According to PBE+D3(BJ), tetragonal copper monoselenide [P4/nmm, no. 129] ((001) plane strained biaxially by +2.4%, remaining dimensions unchanged) has a mean distance to the closest neighbouring atom of 2.433 Å, a minimum distance from Cu to its nearest neighbors of 2.433 Å and a d_max from Cu to its first coordination shell of 2.686 Å. According to DFT (PBE), FeCo7 [P4/mmm] (+1.12% shear strain between [110] and [001]) has a mean distance to the closest neighbouring atom of 2.463 Å, a minimum distance from Co to its nearest neighbors of 2.450 Å and a d_max from Co to its first coordination shell of 2.573 Å. According to DFT (r2SCAN), trigonal In3GaAl2N6 [P3m1, no. 156] ((10-10) plane strained biaxially by +1.5%, remaining dimensions unchanged) has a mean distance to the closest neighbouring atom of 2.008 Å, a minimum distance from Al to its nearest neighbors of 1.896 Å and a d_max from Al to its first coordination shell of 2.023 Å. At the DFT (PBE) level, monoclinic HZO [P21/c, no. 14] (lattice fixed to that of HfVO4) shows a mean distance to the closest neighbouring atom of 2.031 Å and a Zr-site bond length averaged over the 6 nearest neighbours of 2.048 Å. According to DFT (PBE), tetragonal Sr2NbTiO6 [P4/mmm, no. 123] (uniaxial [001] strain of +2%, laterally clamped) has a mean distance to the closest neighbouring atom of 2.161 Å, a minimum distance from Ti to its nearest neighbors of 2.002 Å and a d_max from Ti to its first coordination shell of 2.038 Å. At the DFT (PBE) level, tetragonal LiScCoH5 [P4/nmm, no. 129] ((001) plane strained biaxially by +3%, remaining dimensions unchanged) shows a mean distance to the closest neighbouring atom of 1.738 Å, a minimum distance from Co to its nearest neighbors of 1.559 Å and a d_max from Co to its first coordination shell of 1.581 Å. According to DFT (PBEsol), hexagonal IrCu [P-6m2, no. 187] (lattice fixed to that of CoCu) has a mean distance to the closest neighbouring atom of 2.457 Å and an Ir-site bond length averaged over the 12 nearest neighbours of 2.489 Å. According to DFT (PBEsol), orthorhombic Pt3Zn3Sn2 [Pmm2, no. 25] (uniaxial [100] strain of -2.4%, laterally clamped) has a mean distance to the closest neighbouring atom of 2.617 Å, a minimum distance from Sn to its nearest neighbors of 2.757 Å and a d_max from Sn to its first coordination shell of 3.343 Å. According to DFT (PBEsol), a sheet of PtPdS4 (+3% biaxial strain in its plane) has a mean distance to the closest neighbouring atom of 2.390 Å, a distance between the outermost atomic planes of 2.328 Å, a minimum distance from Pt to its nearest neighbors of 2.388 Å and a d_max from Pt to its first coordination shell of 2.392 Å. At the DFT (PBEsol) level, rhombohedral HgZnSeTe [R3m, no. 160] ((10-10) plane strained biaxially by -3%, remaining dimensions unchanged) shows a mean distance to the closest neighbouring atom of 2.535 Å, a minimum distance from Se to its nearest neighbors of 2.493 Å and a d_max from Se to its first coordination shell of 2.580 Å. According to DFT (PBEsol), trigonal VSiC2 [P3m1, no. 156] (lattice fixed to that of NbSiC2) has a mean distance to the closest neighbouring atom of 1.970 Å and a V-site bond length averaged over the 4 nearest neighbours of 2.028 Å. According to DFT (r2SCAN), monoclinic Ti2SiGe [C2/m, no. 12] (shear strain of +3.6% between the [001] and [010] directions) has a mean distance to the closest neighbouring atom of 2.593 Å, a minimum distance from Si to its nearest neighbors of 2.593 Å and a d_max from Si to its first coordination shell of 2.948 Å. According to DFT (PBEsol), a sheet of Zr2Sn2SSe7 (+2.4% uniaxial strain in its plane, at right angles to a shortest lattice vector, other dimensions held) has a mean distance to the closest neighbouring atom of 2.642 Å, a distance between the outermost atomic planes of 3.205 Å, a minimum distance from S to its nearest neighbors of 2.537 Å and a d_max from S to its first coordination shell of 2.598 Å. At the DFT (PBE) level, FeRhNi2 [Pmm2] (on the lattice of FeCoNi2) shows a mean distance to the closest neighbouring atom of 2.464 Å and a Rh-site bond length averaged over the 12 nearest neighbours of 2.533 Å. According to DFT (PBEsol), hexagonal HfAl [P-6m2, no. 187] (uniaxial [1-100] strain of +2%, laterally clamped) has a mean distance to the closest neighbouring atom of 2.982 Å, a minimum distance from Hf to its nearest neighbors of 2.982 Å and a d_max from Hf to its first coordination shell of 3.070 Å. At the DFT (PBE) level, HgIn2Se4 [I-4] (+1.5% biaxial strain in the (001) plane, other dimensions held) shows a mean distance to the closest neighbouring atom of 2.662 Å, a minimum distance from In to its nearest neighbors of 2.650 Å and a d_max from In to its first coordination shell of 2.651 Å.